With r2SCAN+D4, we obtain for Mo2SeS3 (#156) a volume per atom of 19 A^3/atom.
Calculations on Cr2NbO6 (#136) with r2SCAN+U yield a shear modulus of elasticity of 111 GPa and a Young modulus of 287 GPa.
Calculations on hafnium disilicide (#70) with r²SCAN yield an average energy of a set of vacancies of 2.57 eV.
Calculations on Ti2WO6 (#162) with r2SCAN+U+rVV10 yield a net magnetization of 0.2 μB per atom.
Calculations on Mn3Al2B2 (#65) with r²SCAN yield a formation energy of -0.3 eV atom⁻¹.
With r²SCAN, we obtain for the (121) surface of KAu3Sn3 (Pmmn) an E_surf of 0.5 J/m2.
With GGA-PBEsol, we obtain for Ta4GaC3 (#194) a net magnetization of 0.0 μB per atom.
Calculations on Ni3Bi2Sb (#63) with r²SCAN (remark: with spin-orbit coupling) yield an energy above the convex hull of competing phases of 67 meV/atom.
Calculations on Tl2HgSiTe4 (#121) with r2SCAN+rVV10 yield a bulk elastic modulus of 28 GPa.
With HSE, we obtain for CaIn2F8 (#12) a calculated minimum vertical gap between the valence and conduction bands of 6.96 eV.
With r²SCAN, we obtain for Rh3Cu5 (#166) a formation energy of 0.1 eV atom⁻¹.
Calculations on SrEuAs2 (P-62m) with r2SCAN+rVV10 (remark: the magnetic order is undecided) yield a net magnetization of 0.0 μB per atom.
With r²SCAN, we obtain for Sr2Hf3O8 (#12) a D_calc of 7.07 g/cc, an energy above the convex hull of competing phases of 69 meV/atom and a cohesive energy of 7.11 eV atom⁻¹.
Calculations on Na2AgP (#63) with the study of doping limits (r2SCAN+rVV10, against HSE06's band edges) yield an n-type pinning energy below the CBM of -0.65 eV, an E_F − E_V at the p-type doping limit of -0.38 eV and a higher of the two doping limits, each measured into the gap from its band edge of -0.38 eV.
With learned potential, on a structure that it relaxed and DFT didn't, we obtain for 6H-perovskite Ba3CeRu2O9(10-11) surface (slab: large) a MLIP adsorption energy of H (MLIP-relaxed structure, no DFT relaxation) of -1.18 eV, a CH3 adsorption energy from a machine learning potential (structure relaxed with that potential, not DFT) of -0.10 eV and a MLIP-predicted ΔE_H* − ΔE_CH3* on a structure relaxed with the MLIP only of -1.08 eV.
Calculations on Zn3(AsO4)2·4H2O (#2) with HSE yield a net magnetization of 0.0 μB per atom.
Calculations on FeB-type TiSi (Pnma) with GGA-PBEsol yield a bulk elastic modulus of 156 GPa.
Calculations on ScGa7N8 (#8) with r²SCAN yield a bulk elastic modulus of 187 GPa.
With r²SCAN, we obtain for Zr6PtBi2 (#189) a shear modulus of elasticity of 59 GPa and a Young modulus of 151 GPa.
With r²SCAN, we obtain for ErNbN2 (#166) (remark: 4f moments left out) a net magnetization of 0.0 μB per atom.
Calculations on MgB (R-3m) with r²SCAN yield a volume per atom of 13 A^3/atom.
Calculations on B19 MoIr (Pmma) with r²SCAN yield a bulk elastic modulus of 332 GPa.
With r²SCAN, we obtain for SrPd4Te2 (#136) a volume per atom of 20 A^3/atom.
Calculations on Sc32O8N24H (Fmm2) (no spin) with r²SCAN yield a D_calc of 4.37 g/cc, a cohesive energy of 6.58 eV atom⁻¹ and a density of states at the Fermi energy of 0.163 per eV per atom.